First-principles data

When H2 adsorbed on methylated amorphous SiO2 (a model of SiOCH), with 2.8 Si-CH3 and 1.4 OH per nm², carrying the product of O-H* + Ru(EtCp)(dmpd) → O-Ru(EtCp)* + Hdmpd (1.45 nm² supercell) is calculated with HSE06-D3(BJ)//r²SCAN+rVV10 (remark: not checked against measurements; one patch of a glass that a learned potential made; the precursor's own reaction is doubtful; the slab may have a lower form), the molecular adsorption energy (negative if bound) is -0.53 eV.